When PbTi4O9 (space group #5) is calculated with DFT (r2SCAN), the average Ti-site bond length (first coordination sphere) is 1.884 angstrom.
When Ta2TiWN2 (space group #11) is calculated with DFT (r2SCAN), the average Ti-site bond length (first coordination sphere) is 2.180 angstrom.